Task: estimate the r2SCAN+rVV10 result for AuTlBr4 (space group C2/m) (ε_biax = -1.5% in the (010) plane).
Answer: maximum first-shell bond length around gold 2.451 Å and strain component in the direction normal to (010) 0.876 %